| crystal | space group | case | method | remark | result |
|---|---|---|---|---|---|
| trigonal PtTi2S3Se3 | P3m1, No. 156 | - | hybrid DFT (HSE06) | doubtful: it includes the strain energy of another functional's geometry | formation energy -1.05 eV/atom |
| cubic MgCuPdZn | F-43m, No. 216 | - | rSCAN | - | formation energy -0.37 eV/atom |
| monoclinic ordered CuGaSe0.5Te1.5 | C2, No. 5 | - | DFT (PBEsol) | - | shear modulus (Hill average) 27.53 GPa; Young's modulus (Hill average) 71.53 GPa; Poisson's ratio (Hill average) 0.299; longitudinal speed of sound in a polycrystal 4.015 km/s; transverse speed of sound in a polycrystal 2.149 km/s |
| tetragonal PdNi2Zn | P4/mmm, No. 123 | - | rMS-RPBEl | - | density of states within about 0.2 eV of the Fermi level 0.670 states/eV per atom; spin polarisation near the Fermi level -59.15 %; largest spin moment on one atom 0.651 μB |
| LiZnN | F-43m | - | DFT (LDA) | - | bulk modulus 141 GPa |
| BaZnF5 | C2/c | - | DFT (PBEsol) | - | volume 17.5 Å³/atom |
| tetragonal MgTaCo2 | P4/mmm, No. 123 | - | hybrid DFT (HSE06) | - | magnetic moment 0.51 μB/atom |
| tetragonal ordered Mg0.2Cd0.8Se | I-4m2, No. 119 | - | hybrid DFT (HSE06) | - | calculated smallest direct gap 1.847 eV |
| In3AlO6 | P-6m2 | - | DFT (PBEsol) | - | formation energy -1.94 eV/atom |
| trigonal SrRuTeO6 | P312, No. 149 | -1.6% uniaxial strain along [0001] | mBJ | - | magnetic moment 0.22 μB/atom |
| tetragonal Ti3MoRu4 | P4/mmm, No. 123 | - | PET-OMat-S (machine-learned potential) | - | bulk modulus 221 GPa |
| orthorhombic Mo4W3Al | Pmmm, No. 47 | - | WC | - | density of states within about 0.2 eV of the Fermi level 0.787 states/eV per atom |
| hexagonal Ti3Ir2CoAl3 | P-62m, No. 189 | - | DFT (PBEsol) | without LO-TO splitting | highest zone-center phonon 386 cm-1 |
| rhombohedral Ti4C3 | R3m, No. 160 | - | DFT (r2SCAN) | - | formation energy -0.91 eV/atom |
| tetragonal ordered Mg0.5Zn0.5GeAs2 | I-4, No. 82 | - | DFT (LDA) | - | volume 23.1 Å³/atom |
| tetragonal ZrMoN | P4/nmm, No. 129 | at 12 GPa | DFT (r2SCAN) | - | lowest optical phonon at the zone centre (negative if imaginary) 141.9 cm⁻¹ |